We ran HSE03 on UAs (space group Pm-3m) and found that its magnetization M is 1.47 μB/atom.
We ran HSE on tetragonal Mg₅AgIn intermetallic (space group P4/mmm, no. 123) and found that its density of states N(E) averaged over approximately EF ± 0.2 eV is 0.280 states/eV per atom.